amorphous In-Ga oxide (In:Ga = 1:2), O atom (bonded to 1 In and 2 Ga; 3.20 Å from the defect) at an O vacancy (charge 0; the missing O was bonded to 3 Ga; nearest metals Ga at 1.5 Å, Ga at 1.6 Å, Ga at 2.6 Å, In at 3.1 Å and Ga at 3.4 Å)
functional: r2SCAN
remark: such values missed their lab check; a learned potential made the glass
¹⁷O quadrupole coupling constant (C_Q): 4.53 MHz
η (EFG): 0.56

monoclinic ZrO2 [P21/c], N on O's site next to N on O's site, charge +3, spin 1/2, on the O site with 3 Zr at a mean 2.09 Å and the O site with 3 Zr at a mean 2.09 Å, about C1 symmetry, nucleus: N with 1 N at 1.18 Å and 3 Zr at 2.36 to 2.86 Å, part of the defect and with the most spin, mean of 2 alike
functional: r2SCAN on HSE06 geometries
¹⁴N quadrupole coupling constant e²qQ/h: 3.95 MHz
net unpaired spin inside the atomic Voronoi polyhedron: 0.379 electrons